[GGA-PBEsol] NiPtSi [P4/nmm]: volume per atom = 12.5 Å³/atom